Crystal; Case; Theory; Remark; ⁷¹Ga quadrupolar coupling constant C_Q [MHz]; EFG asymmetry parameter η
am-InGaZnO4; "Ga atom (bonded to 4 O; 3.50 Å from the defect) at an O vacancy holding two H (charge +2; as one H on metal and a hydroxyl; the missing O was bonded to 2 In and 1 Ga; nearest metals Ga at 1.8 Å, In at 2.1 Å, In at 3.0 Å, Ga at 3.7 Å and Ga at 3.7 Å)"; r2SCAN; "such values missed their lab check; a learned potential made the glass"; -10.8; 0.41